Computed values

β-Si₃N₄(0001) surface bearing 6.0 OH and 6.0 NH per nm², with adsorbed MoF₆, not dissociated, surface concentration 0.67E14 cm-2 / r2SCAN+rVV10 (remark: the surface is metastable, as it has a lower form; a bond of the surface opens) / shortest bond from adsorbate Mo to surface O 1.90 Å / minimum H-bond length, surface N-H···F (H···acceptor distance) 1.99 Å / largest change in Mo-F bond length on adsorption 0.141 Å
MoF6 adsorbed on Ru(0001), with a quarter layer of O in hcp hollows (2×2), coverage 0.99 per nm², intact / vdW-DF2 (remark: partly dissociated, with a bond stretched by over 18%) / shortest bond from adsorbate Mo to surface O 2.19 Å
MoOCl4 adsorbed on α-cristobalite SiO2(101) with 4.9 single silanols per nm², coverage 0.61 per nm², intact / r2SCAN+rVV10 / shortest bond from adsorbate Mo to surface O 2.47 Å / minimum H-bond length, surface O-H···Cl (H···acceptor distance) 2.45 Å / largest change in Mo-Cl bond length on adsorption 0.051 Å / largest change in Mo-O bond length on adsorption 0.000 Å
Mo(NtBu)2(NMe2)2 adsorbed on Mo(110), with half a layer of O in threefold hollows (2×1), not dissociated, surface concentration 0.55E14 cm-2 / vdW-DF2 / shortest bond from adsorbate Mo to surface O 2.34 Å